| compound | space group | functional | result |
|---|---|---|---|
| Mg3Rh4As | Im-3m | r2SCAN, quasi-harmonic to first order | mean linear thermal expansion coefficient at 300 K from r2SCAN 13.3 ×10⁻⁶ K⁻¹; mean linear CTE (300–1000 K, r2SCAN) 14.1 ×10⁻⁶ K⁻¹; average Grüneisen parameter at 300 K (r2SCAN) 2.27; (∂P/∂T)_V at 300 K (r2SCAN) 6.07 MPa/K |
| rhombohedral FeNiCa2O6 | R-3 | r2SCAN+U | total magnetic moment per atom 0.40 μB/atom |
| tetragonal YSbTe | P4/nmm | r2SCAN+rVV10 | crystal density 6.71 g/cm^3; decomposition energy (negative if stable) -68 meV atom⁻¹; cohesive energy Ec 4.53 eV atom⁻¹; density of states at the Fermi energy 0.17 per eV per atom |
| tetragonal AlAg2Ti2 | I4/mmm | r2SCAN | photon-energy span of the hyperbolic band 0.00 eV; chroma 4; perceptual lightness L* 79; CIELAB a* -2; b* (yellowness/blueness) 3; minimum ħω_p over polarizations 1.51 eV |